Simulation summary

reaction of TaI5 with CH3OH to form Ta(CH3O)I4 and HI in the gas phase; transition-state theory with Eckart tunneling on ωB97M-V//ωB97X-D3(BJ) (remark: this method missed its lab check on rates); log10 of the reaction probability per collision (100 °C, high-pressure limit): -4.1; log10 of the reaction probability per collision (200 °C, high-pressure limit): -4.3; log10 of the reaction probability per collision (300 °C, high-pressure limit): -4.3; log10 of the reaction probability per collision (400 °C, high-pressure limit): -4.4
gas-phase unimolecular decomposition of the FSO3H cation to HOSFO + O⁺, parent molecule: fluorosulfonic acid; ωB97M-V//ωB97X-D3(BJ) (remark: not checked against measurements); dissociation energy at 0 K: 5.97 eV
an isolated pair of neutral Sr and Os atoms, lowest electronic state found, positive if the Os end is positive; scalar-relativistic r2SCAN; dipole moment (0.8 Å apart): 0.26 D; dipole moment (0.9 Å apart): -0.39 D; dipole moment (1 Å apart): -0.08 D; dipole moment (1.1 Å apart): 0.22 D; dipole moment (1.2 Å apart): 0.21 D; dipole moment (1.3 Å apart): -0.07 D
isolated Na⁰–Al⁰ atom pair, best candidate found for the electronic ground state; scalar-relativistic r2SCAN; highest occupied orbital energy (2.4 Å apart): -3.15 eV; highest occupied orbital energy (2.6 Å apart): -3.02 eV
amorphous InGaZnO4 with a low mass density of 4.75 g cm⁻³, O atom (neighbours Ga at 1.85 Å (which has 3 O), Ga at 1.87 Å (5 O), Zn at 1.90 Å (4 O); 2.91 Å from the defect) at interstitial H (charge -1; as H on metal; nearest metals Ga at 1.5 Å, In at 3.0 Å, Ga at 3.2 Å, Ga at 3.4 Å and Ga at 3.5 Å); r2SCAN ΔSCF (remark: not checked against measurements; a learned potential made the glass; usually not the lowest form at this charge; without the cell's charged background, about 0.2 eV higher per unit of positive charge); core-level O 1s binding-energy shift (relative to its element's mean in the defect-free film): -0.40 eV
the gas-phase dissociative electron attachment e⁻ + CFI3 → CI3⁻ + F; ωB97M-V//ωB97X-D3(BJ) (remark: not checked against measurements); thermochemical threshold energy at 0 K: 1.90 eV
Sn-substituted CoSi2(111) (Si-terminated, one Si → Sn, site depth 6.1 Å); r2SCAN+rVV10 on rescaled rev-vdW-DF2 geometries (remark: the same calculation in rev-vdW-DF2 missed its lab check on pure metals; the thin clean slab is slightly more stable with its upper planes slid); substitution energy (Sn taken from solid α-Sn, Si returned to solid Si): 1.85 eV
F on O's site in amorphous In2O3, at an O site originally bonded to In at 2.09 Å, In at 2.14 Å, In at 2.17 Å, Fermi level at the conduction band minimum, against ½F2 and ½O2; HSE06 (relaxed in HSE06) (remark: a learned potential made the glass; not checked against measurements; one site in one model); formation energy (charge +1): -1.86 eV
glassy Si4O5N2, one CH4 molecule, most stable site in a single supercell, center 3.21 Å from the nearest unperturbed host atom, shortest guest–host distance d(H–O) = 2.49 Å; r2SCAN+rVV10 (remark: not checked against measurements; a learned potential made the glass); solution energy (from the free gas, negative if bound): -0.31 eV; zero-point correction to the solution energy: 0.05 eV
bare Mo(110), C atom (bonded to O and 2 C, and to Mo of the surface) of intact adsorbed acetone, coverage 0.89 per nm²; RPBE ΔSCF on r2SCAN+rVV10 geometries; core-level C 1s binding energy (from the Fermi level, calibrated to one measured line): 285.12 eV
TiSi2 (Fddd), Mn_Si center, rich conditions defined by equilibrium with the elemental solids or by vacancy formation energies falling to zero, other intermetallic or compound phases disregarded; PBEsol on r2SCAN geometries (remark: not checked against measurements); solution energy (Ti-rich, Mn from bulk Mn): 0.83 eV; solution energy (Si-rich, Mn from bulk Mn): 1.84 eV
fluorinated (001)-oriented m-HfO2 slab with 7.6 bridge-bonded F atoms per nm², O atom (bonded to Mo) of intact adsorbed MoO2Cl2, adsorption density 0.95 nm⁻²; HSE06 ΔSCF on r2SCAN+rVV10 geometries (remark: its lab check passed, but had no case like this; one of several forms of this termination; the surface is metastable, as it has a lower form; partly dissociated, with a bond stretched by over 18%); core-level O 1s binding energy (from the vacuum level of the adsorbate-free surface, calibrated to one measured line): 537.53 eV; core-level O 1s binding-energy shift (relative to the substrate's own line): 1.05 eV
aqueous cleavage of the Si-O bond of Si(CH3)2-O in the ring Si(CH3)2O(SiH2O)2 (a cluster model of a low-k organosilicate) by water, in neat water with 3 additional explicit waters, direct route without adduct formation; ωB97M-V/SMD//B3LYP-D4 (remark: this method missed its lab check); electronic energy of the reactant complex relative to the separated reactants: -23.3 kJ/mol; electronic energy of the transition state relative to the separated reactants (Si-O forms, Si-O breaks and 4 H transfers): 86.2 kJ/mol; electronic energy of the product complex relative to the separated reactants: -31.5 kJ/mol
perfect crystal of fcc Cu, pulled normal to (310) at 0 K with the lateral lattice held and no shear, in its smallest cell, which allows no slip; PBEsol (remark: not checked against measurements); ideal tensile strength (the highest normal stress): 24.9 GPa
a-InGaZnO (In:Ga:Zn = 1:3:2), Ga atom (bonded to 4 O; 3.61 Å from the defect) at an O vacancy holding one H (charge +1; as H on metal; the missing O was bonded to 1 In, 1 Ga and 2 Zn; nearest metals Ga at 1.8 Å, Zn at 1.9 Å, In at 2.4 Å, Zn at 2.6 Å and Ga at 3.6 Å); r2SCAN (remark: not checked against measurements; a learned potential made the glass; without the cell's charged background, about 0.2 eV higher per unit of positive charge; with the core hole its sign may differ); initial-state Ga 1s binding-energy shift (relative to its element's mean in the defect-free film): 0.69 eV; initial-state Ga 1s binding-energy shift (relative to the same atom without the defect): -0.01 eV
gas-phase dissociative ionization e⁻ + GeMe → Ge + CH3⁺ + 2 e⁻; B2GP-PLYP-D3(BJ)//ωB97X-D3(BJ) (remark: not checked against measurements; an atom's spin-orbit lowering may be too small); thermochemical threshold energy at 0 K: 12.34 eV
rutile-type TiO2(110) slab with 0.9 HCl per nm² adsorbed on its originally bare surface, reaction HCl(g) → HCl(surface, split or whole), surface area of 1.15 nm² per cell; HSE06//r2SCAN+rVV10 (remark: not checked against measurements; sensitive to the slab's thickness); mean reaction energy (from zero up to this coverage): -1.23 eV
wurtzite GaN (P63mc), Ru on Ga's site, net spin 1 μB at charge 0 and 2 μB at charge -1, in a metastable form at charge -1; r2SCAN (remark: one charge would lose its carrier to a band); mass-weighted displacement ΔQ between the charge states (0/-1): 2.08 amu^½ Å; largest displacement of an atom between the charge states (0/-1): 0.17 Å
vapor-phase elimination of atomic H from WH2F4 to give WHF4; CCSD(T)//ωB97X-D3(BJ) (remark: not checked against measurements); bond dissociation energy at 0 K: 2.08 eV
gaseous Me2C=CH2⁺, doublet, cation of: isobutene; ωB97X-D3(BJ); Hirshfeld charge on the CH2 group: 0.36 e; Hirshfeld charge on the C atom that bears no H: 0.13 e; Hirshfeld charge on each CH3 group: 0.25 e; Hirshfeld spin population on the CH2 group: 0.59; Hirshfeld spin population on the C atom that bears no H: 0.24; Hirshfeld spin population on each CH3 group: 0.08
isolated Nb⁰–Pt⁰ atom pair, lowest potential curve found, separated-atom asymptote set to zero; scalar-relativistic ωB97M-V (remark: not checked against measurements; lacks spin-orbit coupling, which matters here); interaction energy (1.1 Å apart): 146.8 eV; interaction energy (1.2 Å apart): 89.81 eV; interaction energy (1.3 Å apart): 54.27 eV; interaction energy (1.4 Å apart): 31.75 eV; interaction energy (1.5 Å apart): 17.65 eV; interaction energy (1.6 Å apart): 8.847 eV
GeCl3 + rearranged SiH3O⁺ + 2e⁻ channel in the electron ionization of gas-phase GeCl3(OSiH3); r2SCAN-D4//ωB97X-D3(BJ) (remark: not checked against measurements); thermochemical threshold energy at 0 K: 10.44 eV
rutile GeO2 (P42/mnm), Ga on Ge's site next to interstitial H, charge 0, C1 symmetry, local vibrational mode: the 2nd highest of 3, a bend or wag of H across its bond to O; r2SCAN; harmonic wavenumber: 1274 cm-1; harmonic wavenumber (D in place of the defect's H): 928 cm-1; harmonic wavenumber (¹⁸O in place of ¹⁶O at an O 0.98 Å from the defect's H): 1272 cm-1
H2O adsorbed on Ir(111)-(2×2)-O with 0.25 ML O in fcc hollows, adsorbed without dissociation, 0.98/nm²; r2SCAN+rVV10 (remark: not checked against measurements); adsorption energy (negative if bound): -0.90 eV